| formula | system | functional | remark | thermochemical onset at 0 K [eV] |
|---|---|---|---|---|
| dissociative attachment process e + TaCl4(OAc) → Cl + TaCl3(OAc)⁻ in the gas phase | - | B2GP-PLYP-D3(BJ)//ωB97X-D3(BJ) | not checked against measurements; a ground state's spin is unsure | 2.55 |
| the gas-phase dissociative ionization e⁻ + TaO(OMe)2 → TaO(OMe)⁺ + OCH3 + 2 e⁻ | - | PBE0-D3(BJ)//ωB97X-D3(BJ) | not checked against measurements | 12.10 |
| gas-phase dissociative electron attachment e⁻ + AlMe(tBu) → Al(tBu) + CH3⁻ | - | r2SCAN-D4//ωB97X-D3(BJ) | not checked against measurements | 2.16 |
| the gas-phase dissociative ionization e⁻ + SnH2(OMe)2 → SnH(OMe)2 + H⁺ + 2 e⁻ | - | CCSD(T)//ωB97X-D3(BJ) | not checked against measurements | 16.73 |
| gas-phase dissociative electron attachment e⁻ + SbMe2(NCO) → SbMe(NCO) + CH3⁻ | - | r2SCAN-D4//ωB97X-D3(BJ) | not checked against measurements | 2.44 |
| the gas-phase dissociative ionization e⁻ + MeOH → CH3 + OH⁺ + 2 e⁻ | parent molecule: methanol | PBE0-D3(BJ)//ωB97X-D3(BJ) | - | 16.76 |
| gas-phase dissociative ionization e⁻ + SiF(NMe2)3 → SiF(NMe2)2 + NMe2⁺ + 2 e⁻ | - | r2SCAN-D4//ωB97X-D3(BJ) | not checked against measurements; a ground state's spin is unsure; the ion is taken intact, though it has a lower isomer | 12.57 |
| the gas-phase dissociative ionization e⁻ + SnMe3(OCH2CF3) → SnMe3 + OCH2CF3⁺ (rearranged) + 2 e⁻ | - | r2SCAN-D4//ωB97X-D3(BJ) | not checked against measurements | 11.47 |
| gas-phase OH⁺ formation via e⁻ + SnF2(OH) → SnF2 + OH⁺ + 2e⁻ | - | PBE0-D3(BJ)//ωB97X-D3(BJ) | not checked against measurements | 14.54 |
| gas-phase ion-pair formation e⁻ + Ni(CO)3(NMe3) → Ni(CO)2(NMe3)⁻ + CO⁺ + e⁻ | - | PBE0-D3(BJ)//ωB97X-D3(BJ) | not checked against measurements; the double hybrid and the other functionals disagree | 15.09 |
| gas-phase dissociative ionization e⁻ + CoCl2(OMe2) → CoCl2⁺ + Me2O + 2 e⁻ | - | B2GP-PLYP-D3(BJ)//ωB97X-D3(BJ) | not checked against measurements | 11.56 |
| gas-phase dissociative electron attachment e⁻ + GeF4(SMe2) → GeF4⁻ + Me2S | - | B2GP-PLYP-D3(BJ)//ωB97X-D3(BJ) | not checked against measurements | -0.91 |
| gas-phase dissociative ionization e⁻ + 4-FC6H4NH2 → C6H5FN⁺ (SMILES [NH]c1ccc(F)cc1) + H + 2 e⁻ | parent molecule: 4-fluoroaniline | ωB97M-V//ωB97X-D3(BJ) | - | 11.68 |
| gas-phase dissociative ionization e⁻ + SnMe2Br → SnMe2⁺ + Br + 2 e⁻ | - | PBE0-D3(BJ)//ωB97X-D3(BJ) | not checked against measurements | 10.13 |
| gas-phase dissociative ionization e⁻ + AsH2(OEt) → AsH(OEt)⁺ + H + 2 e⁻ | - | CCSD(T)//ωB97X-D3(BJ) | not checked against measurements | 10.75 |
| dissociative attachment process e + MoO2(NH2) → O + MoO(NH2)⁻ in the gas phase | - | B2GP-PLYP-D3(BJ)//ωB97X-D3(BJ) | not checked against measurements; spin-contaminated | 5.98 |